When Pm-3m ZrRu(100) on P63/mmc Ru(0001), fit 2 is calculated with r2SCAN+rVV10, the work of separation (WoS) is 4.61 J/m2, the minimum atom–atom distance between film and substrate is 2.61 Å and the CPD is -0.903 eV.